According to DFT-PBEsol, monoclinic NaLaHfZrO₆ (space group Cm) has an E_mix (ref. NaLaZr₂O₆ and NaLaHf₂O₆, both Imm2) of 0.334 meV/atom.